When orthorhombic Ti₅Cu (space group Cmmm, #65) is calculated with PBEsol, the longitudinal speed of sound in a polycrystal is 5.498 km/s, the transverse speed of sound in a polycrystal is 2.377 km/s and the elastic Debye temperature is 319.9 K.